{"compound": "wurtzite ZnO", "space_group": "P63mc", "system": "B on Zn's site, charge +1", "method": "DFT (r2SCAN)", "smallest eigenvalue of the on-site force-constant matrix of B [eV/Å²]": 20.8, "B self-force constant in the principal direction of intermediate stiffness [eV/Å²]": 20.8, "on-site force constant of B along the stiffest direction [eV/Å²]": 21.2}
{"compound": "β-gallium oxide", "space_group": "#12", "system": "B substituting for Ga (B_{Ga}), tetrahedral Ga site, neutral, B relaxed off the site", "method": "DFT (PBEsol)", "smallest eigenvalue of the on-site force-constant matrix of B [eV/Å²]": 10.4, "B self-force constant in the principal direction of intermediate stiffness [eV/Å²]": 38.9, "on-site force constant of B along the stiffest direction [eV/Å²]": 41.2}
{"compound": "zinc-blende aluminum phosphide", "space_group": "#216", "system": "B substituting for P (B_{P}), charge -2", "method": "DFT (PBEsol)", "onsite force constant Φ_ii of the boron atom along any direction [eV/Å²]": 15.0}
{"compound": "4H-SiC", "space_group": "P63mc", "system": "B on C's site, 4H polytype, quasi-cubic (k) C site, neutral, 1 unpaired electron", "method": "hybrid DFT (HSE06)", "remark": "rough, as its electronic state depends on the k-points; the force constants are rough", "smallest eigenvalue of the on-site force-constant matrix of B [eV/Å²]": 16.0, "B self-force constant in the principal direction of intermediate stiffness [eV/Å²]": 21.2, "on-site force constant of B along the stiffest direction [eV/Å²]": 25.9}
{"compound": "wurtzite beryllium oxide", "space_group": "#186", "system": "B substituting for Be (B_{Be}), charge +1", "method": "hybrid DFT (HSE06)", "smallest eigenvalue of the on-site force-constant matrix of B [eV/Å²]": 29.4, "B self-force constant in the principal direction of intermediate stiffness [eV/Å²]": 30.2, "on-site force constant of B along the stiffest direction [eV/Å²]": 30.2}
{"compound": "zinc-blende gallium arsenide", "system": "B substituting for Ga (B_{Ga}), neutral", "method": "hybrid DFT (HSE06)", "onsite force constant Φ_ii of the boron atom along any direction [eV/Å²]": 10.3}
{"compound": "zinc-blende GeSi", "space_group": "F-43m", "system": "B on Si's site, ordered model, charge -1", "method": "DFT (PBEsol)", "onsite force constant Φ_ii of the boron atom along any direction [eV/Å²]": 11.7}